With PBE+D3(BJ), we obtain for WReS3Se (space group P3m1) a net magnetic moment of 0.05 μB/atom.

Calculations on Ta3CrO8 (space group Immm) with PBE yield a formation energy of -2.55 eV/atom.